| crystal | functional | equilibrium interface separation deq [Å] |
|---|---|---|
| Cu (111)/orthorhombic perovskite-type SrHfO₃ (001) | r²SCAN+rVV10 | 1.90 |
| V (110)/rock salt-type SrO (110) | r²SCAN+rVV10 | 1.40 |